Simulation summary

Formula, Space group, Theory, Result
MgNiP2O7, P-1, r²SCAN+U, VB1–VB2 splitting in the spin channel of the VBM 0.00 eV
Cu5O4(AsO4)2, P-1, DFT (r2SCAN), "hydrostatic pressure coefficient of the energy gap -35.9 meV/GPa; calculated band-gap deformation potential dE_g/d ln V 2.37 eV; calculated derivative of the smallest direct gap with respect to ln V 1.99 eV; volume dependence of the magnetic moment, ∂ln m/∂ln V 0.21; inverse volume compressibility 66.0 GPa"
SrRhAlSi2, I-4m2, DFT (r2SCAN), plasma frequency ω_p 3.89 eV; rms Fermi velocity ⟨v_F²⟩^(1/2) 6.30 ×10⁵ m/s; resistivity–mean free path product (ρλ) 21.3 ×10⁻¹⁶ Ω m²; smallest principal plasma frequency 2.84 eV; maximum plasma energy ħω_p 4.31 eV; best-axis ρλ 17.5 ×10⁻¹⁶ Ω m²
LaMg2Ru, Pnma, DFT (r2SCAN), mean Bader basin volume V_Bader of La 27.0 Å³; mean Bader basin volume V_Bader of Mg 9.7 Å³; mean Bader basin volume V_Bader of Ru 47.7 Å³
GeH3SBr3, Pc, r²SCAN+rVV10, H–S nearest-neighbor distance 1.37 angstrom; H–Br nearest-neighbor distance 2.19 angstrom; Ge–Br nearest-neighbor distance 2.49 angstrom
BaYPdSe3, Pnma, r²SCAN+rVV10, barium 5d density of states at the Fermi energy per eV per barium atom 0.040; yttrium 4d density of states at the Fermi energy per eV per yttrium atom 0.055; palladium 4d density of states at the Fermi energy per eV per palladium atom 0.52; selenium 4p density of states at the Fermi energy per eV per selenium atom 0.17
CeAu2Cd, Fm-3m, DFT (r2SCAN), site-resolved magnetic moment (Ce) 0.98 μ_B
Pd2PtSn, F-43m, DFT (r2SCAN), palladium 4d density of states at the Fermi energy per eV per palladium atom 0.30; platinum 5d density of states at the Fermi energy per eV per platinum atom 0.34; tin 5s density of states at the Fermi energy per eV per tin atom 0.063; tin 5p density of states at the Fermi energy per eV per tin atom 0.38
Cu2MgSnSe4, Pmn21, DFT (r2SCAN), electron mass parallel to the c-axis 0.092 mₑ; electron effective mass along the a axis 0.11 mₑ; electron effective mass along [010] 0.11 mₑ
Cs3As2Br6Cl3, P-3m1, r²SCAN+rVV10, m_e* in the ab plane 0.36 mₑ; electron mass parallel to the c-axis 0.46 mₑ
CaY2Te4, P2/m, r²SCAN+rVV10, electron effective mass along [010] 0.25 mₑ; effective mass of electrons in the [101] direction 0.29 mₑ; effective mass of electrons in the [10−1] direction 2.6 mₑ
Ca2RuIr3Si4, P-4m2, DFT (r2SCAN), mean Bader basin volume V_Bader of Ca 12.5 Å³; mean Bader basin volume V_Bader of Ru 19.7 Å³; mean Bader basin volume V_Bader of Ir 25.8 Å³; mean Bader basin volume V_Bader of Si 11.4 Å³